Calculated properties

r2SCAN meta-GGA gives Hf₃Fe₄Sn [R-3m, no. 166] a reciprocal of the direction-averaged inverse hole effective mass of 0.377 mₑ.
GGA-PBEsol predicts that In₂Ga₃P₅ [Cm, no. 8] (-1.2% uniaxial strain parallel to [010]) has a reciprocal of the direction-averaged inverse hole effective mass of 0.183 mₑ, a ΔE vs. the undeformed cell of 1.179 meV/atom and a tension-positive uniaxial stress of -1.385 GPa.
r2SCAN+D3(BJ) gives C₈H₆Br₂N₂ [Pca2₁, no. 29] a reciprocal of the direction-averaged inverse hole effective mass of 1.636 mₑ.
HLE16 gives Cu2CdGeSeS3 [P1] a reciprocal of the direction-averaged inverse hole effective mass of 0.574 mₑ.
DFT-LDA predicts that CuCNO [P63mc] (remark: doubtful) has a reciprocal of the direction-averaged inverse hole effective mass of 1.874 mₑ.
GGA-PBEsol predicts that Al5Ga2P6As [R3m] (at 2 GPa) has a reciprocal of the direction-averaged inverse hole effective mass of 0.375 mₑ.
rev-vdW-DF2 gives SnZnSe₂ [P3m1, no. 156] (remark: doubtful: the gap is so narrow that the bands may be inverted) a reciprocal of the direction-averaged inverse hole effective mass of 0.131 mₑ.
DFT-LDA predicts that selenium monosulfide [P1, no. 1] (pressure: 1.5 GPa) (remark: doubtful) has a reciprocal of the direction-averaged inverse hole effective mass of 0.488 mₑ.